{"formula": "hexagonal CdAg3", "sg": "P63/mmc", "case": "+1.5% uniaxial strain along [0001]", "xc": "GGA-PBEsol", "volume [Å³ per atom]": 17.5}